Relaxed structures from a DFT study of an Al vacancy near the interface of pseudomorphic Al0.25Ga0.75N on GaN(0001)

They can include metastable forms and reference structures, such as a clean host or a free molecule. Learned potentials proposed many of the starting structures, and made any amorphous part.

A periodic cell (Al19Ga140N160, charge +3), relaxed in r2SCAN:
319
Lattice="12.7344 0 0 0 11.0283 0 0 0 25.7721" pbc="T T T"
N 9.539 1.844 0.648
N 6.351 1.852 0.644
N 4.781 4.574 0.645
N 6.368 7.344 0.649
N 3.169 1.827 0.665
N 12.723 1.836 0.705
N 1.582 4.589 0.707
N 7.947 4.591 0.693
N 11.131 4.59 0.689
N 3.182 7.342 0.704
N 12.728 7.348 0.657
N 9.54 7.351 0.689
N 1.588 10.098 0.705
N 4.768 10.099 0.705
N 7.95 10.11 0.701
N 11.132 10.108 0.7
Ga 4.754 0.913 1.342
Ga 7.958 0.924 1.335
Ga 11.129 0.917 1.347
Ga 3.17 3.657 1.343
Ga 6.351 3.667 1.345
Ga 4.779 6.43 1.336
Ga 11.143 6.436 1.345
Ga 12.725 9.18 1.348
Ga 1.579 0.909 1.355
Ga 9.563 3.653 1.363
Ga 12.725 3.668 1.362
Ga 1.577 6.434 1.352
Ga 7.947 6.457 1.364
Ga 3.173 9.182 1.366
Ga 6.361 9.18 1.351
Ga 9.547 9.193 1.358
N 1.588 0.917 3.293
N 4.774 0.919 3.278
N 7.951 0.922 3.274
N 11.132 0.919 3.288
N 3.184 3.673 3.279
N 6.364 3.673 3.273
N 9.545 3.674 3.29
N 12.728 3.675 3.297
N 1.586 6.432 3.291
N 4.776 6.424 3.275
N 7.954 6.43 3.29
N 11.139 6.432 3.285
N 3.181 9.186 3.299
N 6.363 9.183 3.288
N 9.545 9.188 3.293
N 12.729 9.186 3.29
Ga 3.18 1.835 3.941
Ga 6.363 1.835 3.94
Ga 9.544 1.833 3.946
Ga 12.728 1.835 3.944
Ga 1.589 4.594 3.941
Ga 4.772 4.592 3.941
Ga 7.954 4.592 3.943
Ga 11.14 4.597 3.946
Ga 3.182 7.346 3.941
Ga 6.361 7.349 3.947
Ga 9.551 7.352 3.946
Ga 12.731 7.351 3.946
Ga 1.586 10.105 3.945
Ga 4.773 10.107 3.941
Ga 7.953 10.109 3.938
Ga 11.139 10.108 3.942
N 3.184 1.838 5.885
N 6.366 1.839 5.882
N 9.548 1.838 5.887
N 12.733 1.837 5.888
N 1.593 4.593 5.885
N 4.777 4.594 5.883
N 7.957 4.594 5.884
N 11.141 4.595 5.888
N 3.186 7.349 5.885
N -0.001 7.351 5.889
N 6.366 7.351 5.887
N 9.55 7.352 5.888
N 1.591 10.108 5.889
N 4.776 10.11 5.885
N 7.957 10.111 5.883
N 11.141 10.109 5.887
Ga 1.591 0.918 6.533
Ga 4.775 0.919 6.533
Ga 7.957 0.919 6.534
Ga 11.142 0.918 6.534
Ga 0 3.675 6.534
Ga 3.184 3.675 6.533
Ga 6.366 3.675 6.536
Ga 9.55 3.676 6.534
Ga 1.593 6.432 6.532
Ga 4.775 6.431 6.535
Ga 7.958 6.433 6.534
Ga 11.142 6.434 6.535
Ga -0.001 9.19 6.534
Ga 3.184 9.189 6.533
Ga 6.367 9.191 6.532
Ga 9.549 9.192 6.533
N 1.595 0.92 8.483
N 4.778 0.92 8.483
N 7.96 0.92 8.483
N 11.144 0.921 8.483
N 0.003 3.678 8.486
N 3.188 3.677 8.483
N 6.37 3.677 8.487
N 9.552 3.678 8.483
N 1.596 6.434 8.482
N 4.778 6.433 8.484
N 7.961 6.434 8.484
N 11.145 6.435 8.484
N 0.002 9.192 8.484
N 3.187 9.191 8.486
N 6.369 9.192 8.483
N 9.552 9.193 8.485
Ga 0.003 1.838 9.122
Ga 3.187 1.839 9.121
Ga 6.369 1.838 9.125
Ga 9.553 1.839 9.12
Ga 1.597 4.597 9.122
Ga 4.777 4.597 9.124
Ga 7.963 4.597 9.124
Ga 11.145 4.597 9.122
Ga 0.004 7.354 9.12
Ga 3.187 7.352 9.123
Ga 6.37 7.354 9.121
Ga 9.553 7.353 9.122
Ga 1.595 10.111 9.122
Ga 4.779 10.111 9.124
Ga 7.96 10.112 9.123
Ga 11.146 10.112 9.122
N 0.006 1.838 11.08
N 3.19 1.841 11.078
N 6.372 1.839 11.084
N 9.555 1.841 11.075
N 1.602 4.599 11.081
N 4.78 4.599 11.083
N 7.967 4.6 11.083
N 11.147 4.599 11.08
N 0.008 7.355 11.075
N 3.191 7.352 11.082
N 6.372 7.356 11.077
N 9.556 7.354 11.08
N 1.597 10.113 11.081
N 4.784 10.114 11.083
N 7.961 10.115 11.082
N 11.15 10.114 11.08
Ga 1.599 0.922 11.713
Ga 4.779 0.923 11.716
Ga 7.966 0.924 11.714
Ga 11.146 0.924 11.711
Ga 0.008 3.679 11.7
Ga 3.191 3.676 11.714
Ga 6.373 3.679 11.703
Ga 9.558 3.677 11.711
Ga 1.598 6.437 11.712
Ga 4.784 6.437 11.715
Ga 7.963 6.44 11.712
Ga 11.151 6.438 11.709
Ga 0.006 9.192 11.71
Ga 3.19 9.193 11.703
Ga 6.373 9.192 11.716
Ga 9.556 9.196 11.701
N 1.632 0.941 13.682
N 4.753 0.941 13.689
N 7.995 0.944 13.686
N 11.117 0.944 13.681
N 3.196 3.643 13.686
N 9.562 3.645 13.68
N 0.012 3.681 13.656
N 6.378 3.681 13.663
N 1.574 6.455 13.682
N 4.817 6.452 13.687
N 7.937 6.459 13.682
N 11.183 6.458 13.677
N 0.008 9.161 13.677
N 3.194 9.192 13.661
N 6.375 9.159 13.689
N 9.556 9.2 13.658
Ga 0.007 1.842 14.279
Al 3.191 1.841 14.276
Ga 6.374 1.844 14.286
Al 9.557 1.843 14.274
Ga 1.603 4.599 14.282
Ga 4.786 4.598 14.285
Ga 7.974 4.604 14.272
Ga 11.156 4.602 14.276
Al 0.012 7.359 14.267
Ga 3.196 7.354 14.286
Al 6.376 7.356 14.277
Ga 9.563 7.362 14.278
Ga 1.6 10.112 14.281
Ga 4.783 10.113 14.288
Ga 7.966 10.117 14.286
Ga 11.152 10.116 14.28
N 3.193 1.841 16.188
N 9.551 1.846 16.187
N 0.007 1.878 16.249
N 7.952 4.592 16.245
N 11.191 4.587 16.247
N 0.017 7.359 16.17
N 6.376 7.353 16.191
N 9.565 7.404 16.25
N 11.121 10.102 16.249
N 6.373 1.889 16.27
N 1.581 4.58 16.256
N 4.826 4.576 16.27
N 3.205 7.386 16.263
N 1.635 10.091 16.251
N 4.755 10.099 16.266
N 7.993 10.107 16.264
Ga 1.598 0.92 16.832
Ga 4.777 0.928 16.84
Ga 7.965 0.935 16.846
Ga 11.143 0.93 16.836
Al 0.015 3.68 16.828
Ga 3.197 3.671 16.837
Al 6.404 3.696 16.82
Ga 9.572 3.684 16.822
Ga 1.598 6.442 16.834
Ga 4.795 6.431 16.847
Ga 7.977 6.448 16.825
Ga 11.165 6.449 16.827
Ga 0.007 9.191 16.833
Al 3.192 9.19 16.84
Ga 6.377 9.187 16.842
Al 9.561 9.207 16.834
N 0.024 3.68 18.731
N 3.198 9.179 18.747
N 9.55 9.222 18.738
N 1.622 0.932 18.803
N 4.756 0.951 18.841
N 11.097 0.957 18.81
N 3.217 3.633 18.837
N 6.448 3.719 18.757
N 9.582 3.659 18.806
N 1.577 6.455 18.807
N 7.96 6.472 18.808
N 11.196 6.471 18.795
N 6.376 9.142 18.821
N 0.001 9.162 18.802
N 7.961 0.972 18.857
N 4.832 6.409 18.858
Al 3.168 1.823 19.395
Ga 12.732 1.848 19.387
Ga 6.347 1.912 19.362
Al 9.547 1.864 19.395
Ga 4.835 4.538 19.362
Ga 1.602 4.599 19.382
Ga 8.037 4.642 19.409
Ga 11.187 4.617 19.381
Ga 3.2 7.342 19.397
Al 6.391 7.341 19.399
Al 0.018 7.365 19.391
Ga 9.588 7.393 19.384
Ga 1.6 10.099 19.392
Ga 4.782 10.097 19.387
Ga 7.961 10.122 19.396
Ga 11.145 10.126 19.394
N 3.132 1.794 21.293
N 9.494 1.928 21.294
N 11.196 4.607 21.346
N 6.423 7.284 21.299
N 0.028 7.362 21.286
N 9.576 7.429 21.349
N 12.714 1.88 21.354
N 1.57 4.573 21.354
N 3.24 7.32 21.371
N 1.632 10.06 21.359
N 4.759 10.062 21.361
N 11.098 10.125 21.361
N 7.961 10.156 21.37
N 6.187 2.17 21.48
N 4.985 4.27 21.48
Ga 9.501 3.805 21.886
Ga 8.05 6.342 21.889
Ga 11.175 6.466 21.95
Ga 4.623 0.835 22.003
Ga 1.532 0.876 21.971
Ga 7.997 0.971 22.008
Ga 11.113 0.956 21.963
Ga 3.056 3.567 22.002
Al 12.718 3.674 21.957
Ga 1.592 6.432 21.972
Ga 4.851 6.443 22.011
Al 3.181 9.147 21.964
Ga 6.391 9.162 21.974
Al 9.547 9.223 21.959
Ga 12.722 9.188 21.963
N 5.811 3.348 22.13
N 6.049 3.485 23.411
N 12.72 3.666 23.846
N 9.538 9.203 23.847
N 1.597 0.921 23.918
N 4.69 0.892 23.919
N 7.975 0.941 23.921
N 11.08 0.952 23.912
N 3.131 3.604 23.919
N 9.525 3.645 23.864
N 1.548 6.443 23.92
N 4.811 6.435 23.923
N 7.924 6.436 23.867
N 11.175 6.457 23.907
N 6.363 9.127 23.918
N 3.17 9.166 23.851
N 12.718 9.15 23.916
Ga 6.328 1.727 24.502
Al 9.54 1.846 24.538
Ga 12.713 1.835 24.539
Ga 1.541 4.597 24.549
Ga 4.666 4.613 24.502
Ga 11.171 4.605 24.522
Al 6.373 7.337 24.542
Ga 3.156 7.351 24.545
Ga 9.578 7.39 24.521
Al 12.729 7.358 24.542
Ga 4.752 10.048 24.549
Ga 1.578 10.091 24.539
Ga 7.957 10.084 24.543
Ga 11.134 10.117 24.532
Al 3.137 1.805 24.566
Ga 8.183 4.728 24.608

A periodic cell (Al19Ga140N160, charge +4, net moment 1 μB), relaxed in r2SCAN:
319
Lattice="12.7344 0 0 0 11.0283 0 0 0 25.7721" pbc="T T T"
N 7.912 4.588 0.611
N 3.16 1.839 0.679
N 6.346 1.839 0.699
N 9.531 1.843 0.662
N 12.712 1.846 0.708
N 1.56 4.601 0.721
N 4.753 4.599 0.677
N 11.113 4.598 0.708
N 3.158 7.361 0.719
N 6.346 7.362 0.67
N 9.529 7.356 0.713
N 12.71 7.357 0.666
N 1.572 10.113 0.713
N 4.754 10.113 0.711
N 7.943 10.114 0.708
N 11.12 10.114 0.709
Ga 6.338 3.689 1.344
Ga 9.521 3.674 1.342
Ga 7.929 6.438 1.343
Ga 1.567 0.922 1.368
Ga 4.721 0.917 1.382
Ga 7.968 0.918 1.378
Ga 11.126 0.924 1.364
Ga 3.149 3.67 1.364
Ga 12.709 3.675 1.38
Ga 1.558 6.443 1.37
Ga 4.754 6.45 1.363
Ga 11.133 6.442 1.368
Ga 3.155 9.197 1.382
Ga 6.348 9.194 1.371
Ga 9.538 9.195 1.38
Ga 12.715 9.188 1.363
N 1.575 0.923 3.301
N 4.758 0.923 3.303
N 7.943 0.923 3.298
N 11.121 0.923 3.297
N 3.167 3.678 3.294
N 6.35 3.678 3.271
N 9.523 3.68 3.275
N 12.713 3.678 3.307
N 1.571 6.438 3.303
N 4.76 6.434 3.291
N 7.939 6.427 3.275
N 11.127 6.436 3.298
N 3.168 9.194 3.31
N 6.352 9.191 3.3
N 9.533 9.191 3.306
N 12.716 9.191 3.299
Ga 4.758 4.597 3.948
Ga 7.939 4.596 3.947
Ga 11.12 4.598 3.949
Ga 9.532 7.35 3.949
Ga 3.163 1.842 3.959
Ga 6.351 1.843 3.951
Ga 9.536 1.845 3.954
Ga 12.716 1.839 3.957
Ga 1.573 4.6 3.954
Ga 3.166 7.353 3.955
Ga 6.352 7.35 3.95
Ga 12.717 7.356 3.959
Ga 1.573 10.112 3.957
Ga 4.76 10.109 3.961
Ga 7.943 10.109 3.959
Ga 11.128 10.112 3.955
N 3.173 1.84 5.896
N 6.356 1.842 5.889
N 9.539 1.842 5.891
N 12.722 1.839 5.896
N 1.581 4.595 5.894
N 4.766 4.595 5.888
N 7.945 4.595 5.886
N 11.127 4.595 5.89
N 3.174 7.352 5.894
N 6.357 7.352 5.889
N 9.536 7.351 5.889
N 12.721 7.353 5.897
N 1.58 10.11 5.896
N 4.766 10.111 5.897
N 7.947 10.112 5.896
N 11.13 10.111 5.895
Ga 1.58 0.919 6.54
Ga 4.766 0.921 6.54
Ga 7.948 0.922 6.539
Ga 11.131 0.92 6.539
Ga 3.173 3.678 6.539
Ga 6.356 3.678 6.541
Ga 9.538 3.678 6.54
Ga 12.722 3.677 6.538
Ga 1.581 6.434 6.539
Ga 4.765 6.433 6.538
Ga 7.948 6.432 6.538
Ga 11.129 6.433 6.538
Ga 3.172 9.191 6.54
Ga 6.357 9.19 6.54
Ga 9.54 9.189 6.539
Ga 12.723 9.191 6.54
N 1.586 0.919 8.486
N 4.771 0.919 8.487
N 7.953 0.92 8.487
N 11.136 0.919 8.487
N 3.179 3.677 8.486
N 6.362 3.676 8.491
N 9.543 3.677 8.488
N 12.728 3.677 8.488
N 1.587 6.433 8.486
N 4.771 6.431 8.486
N 7.953 6.431 8.487
N 11.136 6.432 8.487
N 3.178 9.19 8.489
N 6.362 9.188 8.487
N 9.545 9.188 8.489
N 12.729 9.19 8.487
Ga 3.179 1.838 9.119
Ga 6.362 1.837 9.125
Ga 9.546 1.839 9.121
Ga 12.73 1.837 9.12
Ga 1.588 4.596 9.12
Ga 4.77 4.595 9.124
Ga 7.955 4.595 9.126
Ga 11.136 4.595 9.123
Ga 9.545 7.349 9.123
Ga 3.179 7.35 9.121
Ga 6.362 7.35 9.121
Ga 12.73 7.352 9.118
Ga 1.586 10.11 9.122
Ga 4.771 10.109 9.121
Ga 7.953 10.109 9.12
Ga 11.139 10.109 9.12
N 0.002 1.834 11.078
N 3.184 1.837 11.073
N 6.367 1.836 11.085
N 9.552 1.838 11.079
N 1.596 4.595 11.078
N 4.776 4.594 11.084
N 7.962 4.595 11.089
N 11.141 4.593 11.084
N 3.184 7.347 11.079
N 6.369 7.349 11.079
N 9.549 7.346 11.083
N 0.002 7.35 11.073
N 1.591 10.109 11.079
N 4.777 10.109 11.079
N 7.957 10.109 11.078
N 11.146 10.108 11.077
Ga 1.595 0.918 11.706
Ga 4.771 0.918 11.705
Ga 7.961 0.917 11.702
Ga 11.146 0.917 11.702
Ga 0.005 3.673 11.693
Ga 3.183 3.672 11.705
Ga 6.368 3.675 11.701
Ga 9.553 3.673 11.709
Ga 1.592 6.431 11.706
Ga 4.775 6.433 11.706
Ga 7.957 6.432 11.711
Ga 11.148 6.433 11.702
Ga 0.002 9.187 11.704
Ga 3.183 9.187 11.695
Ga 6.367 9.188 11.703
Ga 9.553 9.19 11.69
N 9.558 9.189 13.648
N 1.631 0.935 13.676
N 4.746 0.933 13.676
N 7.996 0.931 13.674
N 11.123 0.933 13.671
N 3.19 3.638 13.675
N 9.557 3.64 13.693
N 0.013 3.673 13.652
N 6.375 3.674 13.672
N 1.569 6.446 13.678
N 4.809 6.448 13.678
N 7.933 6.446 13.696
N 11.183 6.45 13.674
N 0.008 9.152 13.673
N 3.187 9.185 13.652
N 6.371 9.152 13.674
Al 9.562 1.825 14.248
Ga 0.01 1.834 14.27
Al 3.188 1.838 14.264
Ga 6.371 1.823 14.261
Ga 1.604 4.592 14.276
Ga 4.772 4.596 14.266
Ga 7.966 4.591 14.272
Ga 11.164 4.597 14.259
Ga 3.188 7.35 14.275
Al 0.012 7.352 14.259
Al 6.363 7.353 14.257
Ga 9.567 7.355 14.258
Ga 1.598 10.108 14.271
Ga 4.777 10.104 14.266
Ga 7.965 10.101 14.263
Ga 11.154 10.106 14.266
N 3.192 1.846 16.176
N 9.569 1.819 16.158
N 0.014 1.872 16.244
N 6.374 1.854 16.24
N 4.811 4.577 16.247
N 11.205 4.578 16.241
N 0.015 7.349 16.166
N 6.361 7.355 16.174
N 9.571 7.391 16.239
N 1.634 10.091 16.243
N 4.748 10.085 16.24
N 7.999 10.081 16.238
N 11.126 10.087 16.239
N 1.585 4.573 16.255
N 7.942 4.572 16.316
N 3.196 7.38 16.253
Ga 1.609 0.918 16.827
Ga 4.765 0.909 16.813
Ga 7.979 0.906 16.803
Ga 11.164 0.909 16.818
Al 6.342 3.645 16.774
Ga 9.614 3.639 16.759
Al 0.03 3.669 16.824
Ga 3.199 3.67 16.844
Ga 1.596 6.433 16.828
Ga 4.781 6.428 16.835
Ga 11.17 6.439 16.816
Ga 7.964 6.485 16.765
Ga 0.015 9.181 16.821
Al 3.188 9.185 16.822
Ga 6.369 9.193 16.82
Al 9.567 9.196 16.815
N 6.374 3.647 18.729
N 0.032 3.675 18.735
N 3.19 9.181 18.729
N 9.563 9.186 18.724
N 1.643 0.942 18.803
N 4.744 0.931 18.788
N 8.016 0.927 18.779
N 11.129 0.936 18.794
N 9.593 3.625 18.798
N 1.569 6.447 18.803
N 4.824 6.43 18.837
N 11.188 6.45 18.797
N 7.936 6.465 18.809
N 0.013 9.148 18.794
N 6.374 9.151 18.8
N 3.238 3.652 18.851
Ga 7.987 4.589 18.912
Ga 6.382 1.807 19.33
Ga 0.02 1.839 19.382
Al 3.197 1.837 19.395
Al 9.569 1.815 19.361
Ga 1.618 4.597 19.392
Ga 4.842 4.584 19.416
Ga 11.192 4.601 19.36
Al 0.016 7.354 19.387
Ga 3.182 7.356 19.379
Al 6.363 7.362 19.378
Ga 9.582 7.364 19.362
Ga 1.604 10.107 19.381
Ga 4.767 10.101 19.372
Ga 7.977 10.096 19.37
Ga 11.159 10.102 19.368
N 6.368 1.571 21.259
N 3.187 1.85 21.301
N 9.559 1.816 21.269
N 11.21 4.587 21.34
N 0 7.346 21.288
N 6.344 7.38 21.284
N 9.568 7.39 21.343
N 11.128 10.084 21.341
N 0.006 1.884 21.357
N 1.609 4.582 21.367
N 3.17 7.388 21.354
N 1.618 10.096 21.351
N 4.716 10.078 21.35
N 8.009 10.068 21.352
N 4.943 4.55 21.534
Ga 1.59 0.914 21.97
Ga 4.711 0.895 21.97
Ga 8.007 0.886 21.97
Ga 11.193 0.877 21.964
Ga 9.878 3.479 22.048
Ga 3.159 3.63 22.035
Al 0.063 3.674 21.963
Ga 1.577 6.439 21.978
Ga 11.17 6.445 21.98
Ga 4.751 6.565 22.022
Ga 0.012 9.176 21.965
Al 3.152 9.197 21.963
Al 9.588 9.22 21.959
Ga 6.345 9.257 21.963
Ga 7.94 6.8 22.06
N 6.155 4.274 22.168
N 6.19 4.083 23.427
N 12.698 3.681 23.848
N 9.549 9.193 23.846
N 1.606 0.947 23.921
N 4.704 0.945 23.917
N 7.986 0.941 23.912
N 11.085 0.949 23.91
N 9.517 3.636 23.886
N 1.531 6.459 23.925
N 4.765 6.515 23.937
N 7.91 6.494 23.913
N 11.161 6.458 23.92
N 3.149 9.205 23.852
N 6.351 9.166 23.915
N 12.717 9.157 23.917
N 3.115 3.632 23.955
Ga 12.718 1.848 24.547
Ga 7.972 4.642 24.46
Ga 4.607 4.677 24.549
Ga 1.564 10.122 24.55
Ga 11.138 10.116 24.55
Ga 6.342 1.539 24.624
Al 3.139 1.839 24.58
Al 9.54 1.821 24.571
Ga 1.525 4.61 24.567
Ga 11.155 4.622 24.565
Ga 3.115 7.396 24.567
Al 6.324 7.385 24.581
Ga 9.58 7.383 24.571
Al 12.72 7.369 24.556
Ga 4.723 10.07 24.557
Ga 7.971 10.063 24.555

A periodic cell (Al19Ga140N160, charge +4, net moment 1 μB), relaxed in r2SCAN:
319
Lattice="12.7344 0 0 0 11.0283 0 0 0 25.7721" pbc="T T T"
N 7.927 4.561 0.613
N 3.172 1.822 0.679
N 6.359 1.821 0.677
N 9.545 1.817 0.671
N 12.724 1.824 0.712
N 1.579 4.578 0.709
N 4.762 4.579 0.701
N 11.131 4.578 0.713
N 3.176 7.337 0.709
N 6.359 7.332 0.666
N 9.538 7.328 0.707
N 12.725 7.335 0.662
N 1.585 10.092 0.71
N 4.768 10.085 0.722
N 7.954 10.083 0.716
N 11.13 10.088 0.709
Ga 6.361 3.649 1.345
Ga 9.538 3.648 1.344
Ga 7.942 6.41 1.344
Ga 1.581 0.9 1.368
Ga 4.752 0.9 1.365
Ga 7.963 0.897 1.362
Ga 11.137 0.899 1.367
Ga 3.149 3.636 1.382
Ga 12.722 3.653 1.38
Ga 1.572 6.423 1.365
Ga 4.772 6.444 1.38
Ga 11.146 6.422 1.367
Ga 3.168 9.178 1.381
Ga 6.361 9.169 1.373
Ga 9.547 9.171 1.38
Ga 12.727 9.167 1.36
N 1.584 0.908 3.302
N 4.768 0.908 3.294
N 7.949 0.907 3.291
N 11.132 0.907 3.299
N 3.175 3.663 3.303
N 6.358 3.663 3.272
N 9.533 3.664 3.276
N 12.724 3.664 3.307
N 1.582 6.422 3.298
N 4.769 6.42 3.3
N 7.948 6.41 3.276
N 11.136 6.421 3.297
N 3.175 9.177 3.309
N 6.361 9.172 3.302
N 9.542 9.174 3.306
N 12.726 9.175 3.297
Ga 6.359 1.826 3.949
Ga 9.541 1.827 3.95
Ga 7.948 4.58 3.948
Ga 11.129 4.583 3.949
Ga 9.541 7.335 3.95
Ga 3.175 1.822 3.959
Ga 12.725 1.824 3.957
Ga 1.58 4.587 3.959
Ga 4.769 4.581 3.952
Ga 3.172 7.34 3.959
Ga 6.364 7.337 3.956
Ga 12.725 7.342 3.958
Ga 1.581 10.097 3.956
Ga 4.769 10.096 3.956
Ga 7.951 10.096 3.955
Ga 11.136 10.096 3.955
N 3.178 1.831 5.896
N 6.361 1.833 5.888
N 9.543 1.833 5.889
N 12.727 1.83 5.896
N 1.585 4.588 5.896
N 4.771 4.587 5.889
N 7.95 4.586 5.886
N 11.132 4.587 5.889
N 3.178 7.343 5.896
N 6.363 7.343 5.893
N 9.541 7.342 5.89
N 12.726 7.344 5.896
N 1.585 10.102 5.895
N 4.77 10.103 5.894
N 7.952 10.104 5.894
N 11.135 10.102 5.894
Ga 1.584 0.912 6.54
Ga 4.771 0.913 6.539
Ga 7.952 0.914 6.538
Ga 11.134 0.912 6.538
Ga 3.177 3.67 6.539
Ga 6.361 3.669 6.541
Ga 9.542 3.669 6.538
Ga 12.725 3.669 6.539
Ga 1.585 6.427 6.541
Ga 4.77 6.425 6.54
Ga 7.953 6.424 6.541
Ga 11.134 6.425 6.538
Ga 3.177 9.184 6.54
Ga 6.361 9.183 6.539
Ga 9.544 9.182 6.538
Ga 12.727 9.184 6.54
N 1.587 0.918 8.486
N 4.772 0.918 8.486
N 7.953 0.919 8.486
N 11.136 0.918 8.486
N 3.18 3.675 8.486
N 6.363 3.675 8.491
N 9.544 3.675 8.487
N 12.728 3.675 8.489
N 1.587 6.432 8.487
N 4.771 6.431 8.488
N 7.954 6.429 8.489
N 11.136 6.431 8.486
N 3.179 9.189 8.488
N 6.362 9.187 8.486
N 9.545 9.187 8.488
N 12.729 9.189 8.487
Ga 3.179 1.837 9.119
Ga 6.363 1.836 9.125
Ga 9.546 1.837 9.121
Ga 12.729 1.835 9.12
Ga 1.588 4.595 9.12
Ga 4.77 4.594 9.125
Ga 7.955 4.594 9.127
Ga 11.135 4.594 9.123
Ga 9.545 7.349 9.123
Ga 3.179 7.351 9.121
Ga 6.363 7.351 9.122
Ga 12.729 7.351 9.118
Ga 1.586 10.109 9.122
Ga 4.772 10.109 9.121
Ga 7.953 10.109 9.12
Ga 11.139 10.109 9.121
N 3.181 1.842 11.073
N 6.364 1.842 11.085
N 9.548 1.844 11.079
N 12.732 1.838 11.078
N 1.591 4.6 11.077
N 4.772 4.6 11.085
N 7.958 4.6 11.089
N 11.135 4.599 11.083
N 3.181 7.355 11.078
N 6.366 7.357 11.08
N 9.546 7.354 11.084
N 12.731 7.356 11.072
N 1.587 10.115 11.078
N 4.775 10.116 11.078
N 7.954 10.116 11.079
N 11.142 10.115 11.078
Ga 1.591 0.924 11.706
Ga 4.769 0.924 11.704
Ga 7.958 0.924 11.705
Ga 11.14 0.924 11.705
Ga -0.001 3.679 11.691
Ga 3.179 3.676 11.704
Ga 6.364 3.681 11.701
Ga 9.548 3.678 11.711
Ga 1.587 6.439 11.702
Ga 4.771 6.44 11.704
Ga 7.954 6.439 11.71
Ga 11.143 6.439 11.701
Ga 3.181 9.197 11.694
Ga 6.364 9.197 11.705
Ga 9.548 9.198 11.693
Ga 12.732 9.193 11.704
N 0 3.683 13.648
N 1.623 0.947 13.676
N 4.743 0.947 13.675
N 7.988 0.945 13.678
N 11.113 0.946 13.676
N 3.18 3.647 13.675
N 9.547 3.65 13.696
N 6.367 3.686 13.672
N 1.56 6.46 13.671
N 4.802 6.463 13.675
N 7.927 6.459 13.694
N 11.175 6.461 13.673
N 0 9.165 13.673
N 3.184 9.204 13.651
N 6.365 9.171 13.677
N 9.549 9.204 13.652
Al 6.358 7.371 14.25
Ga 0.003 1.846 14.269
Al 3.183 1.845 14.264
Ga 6.364 1.838 14.265
Al 9.551 1.837 14.257
Ga 1.59 4.607 14.265
Ga 4.763 4.61 14.261
Ga 7.957 4.605 14.272
Ga 11.152 4.608 14.258
Al 0.003 7.364 14.257
Ga 3.177 7.367 14.266
Ga 9.56 7.369 14.258
Ga 1.591 10.12 14.271
Ga 4.771 10.124 14.275
Ga 7.957 10.12 14.273
Ga 11.147 10.118 14.268
N 3.191 1.847 16.176
N 9.551 1.833 16.174
N 0.005 1.886 16.243
N 6.367 1.88 16.247
N 1.56 4.594 16.238
N 4.792 4.598 16.239
N 11.185 4.594 16.239
N 0.002 7.365 16.164
N 3.179 7.41 16.239
N 6.357 7.382 16.161
N 9.563 7.412 16.239
N 1.623 10.106 16.243
N 11.118 10.103 16.242
N 7.928 4.593 16.316
N 4.743 10.117 16.255
N 7.989 10.111 16.255
Ga 1.601 0.932 16.826
Ga 4.771 0.939 16.843
Ga 7.958 0.935 16.833
Ga 11.154 0.925 16.821
Al 0.011 3.685 16.818
Ga 3.168 3.679 16.812
Al 6.324 3.673 16.774
Ga 9.596 3.657 16.765
Ga 1.588 6.452 16.82
Ga 4.767 6.462 16.805
Ga 7.953 6.506 16.759
Ga 11.159 6.454 16.814
Ga 0.007 9.196 16.821
Al 3.181 9.21 16.825
Ga 6.36 9.213 16.824
Al 9.558 9.216 16.819
N 0.001 3.687 18.726
N 6.342 3.698 18.728
N 3.192 9.219 18.733
N 9.551 9.211 18.73
N 11.116 0.95 18.797
N 1.637 0.953 18.803
N 7.98 0.968 18.837
N 3.177 3.648 18.787
N 9.564 3.642 18.809
N 1.562 6.468 18.795
N 4.806 6.483 18.78
N 7.928 6.494 18.8
N 11.177 6.464 18.796
N 0.006 9.162 18.795
N 6.366 9.174 18.804
N 4.778 0.981 18.851
Ga 7.964 4.621 18.911
Ga 4.754 4.63 19.33
Al 9.563 1.832 19.377
Ga 0.012 1.853 19.378
Al 3.187 1.857 19.395
Ga 6.386 1.904 19.416
Ga 1.588 4.611 19.372
Ga 11.168 4.613 19.362
Al 0.008 7.367 19.384
Ga 3.176 7.387 19.376
Al 6.348 7.379 19.364
Ga 9.573 7.383 19.358
Ga 1.597 10.123 19.386
Ga 4.771 10.134 19.388
Ga 7.962 10.117 19.375
Ga 11.154 10.116 19.372
N 3.191 1.85 21.3
N 9.568 1.803 21.283
N 1.548 4.594 21.347
N 11.182 4.584 21.343
N 4.551 4.736 21.258
N 12.728 7.349 21.284
N 6.343 7.376 21.274
N 9.565 7.394 21.339
N 11.127 10.081 21.345
N 0.008 1.883 21.353
N 3.17 7.428 21.35
N 1.622 10.102 21.356
N 4.746 10.137 21.366
N 7.992 10.082 21.356
N 6.411 2.004 21.533
Ga 8.063 0.847 22.021
Ga 1.594 0.917 21.97
Ga 4.71 0.931 22.033
Ga 11.206 0.871 21.97
Al 0.039 3.671 21.959
Ga 3.13 3.654 21.969
Ga 11.169 6.442 21.977
Ga 1.583 6.451 21.957
Ga 4.75 6.5 21.971
Ga 7.939 6.802 22.05
Ga 0.018 9.174 21.965
Al 3.171 9.217 21.963
Ga 6.336 9.244 21.979
Al 9.588 9.215 21.962
Ga 9.857 3.474 22.061
N 6.777 3.197 22.167
N 6.632 3.32 23.425
N 12.722 3.656 23.847
N 9.554 9.153 23.846
N 1.62 0.933 23.921
N 8.024 0.868 23.936
N 11.11 0.917 23.914
N 3.168 3.608 23.916
N 9.573 3.601 23.913
N 1.551 6.437 23.914
N 4.801 6.447 23.914
N 7.906 6.425 23.89
N 11.177 6.433 23.918
N 6.361 9.119 23.921
N 12.733 9.136 23.916
N 3.171 9.182 23.853
N 4.704 0.89 23.954
Ga 6.354 1.656 24.549
Ga 8.005 4.582 24.464
Ga 1.581 10.103 24.547
Ga 11.147 10.083 24.549
Al 3.16 1.808 24.581
Al 9.565 1.78 24.583
Ga 12.733 1.823 24.552
Ga 1.533 4.59 24.552
Ga 11.178 4.596 24.57
Ga 4.498 4.728 24.626
Al 0 7.348 24.55
Al 6.341 7.34 24.576
Ga 9.59 7.345 24.565
Ga 3.13 7.385 24.552
Ga 7.974 10.034 24.566
Ga 4.746 10.055 24.569
